According to LDA, the (010) monoclinic ZnBe$_2$Te$_3$ surface (space group #9) (film 18.3 angstroms in thickness) has an ionization potential (IP) of 5.4 eV. At the GGA-PBEsol level, the (110) cubic TlCl surface (space group #225) (film 11.2 angstroms in thickness) shows an ionization potential (IP) of 5.2 eV.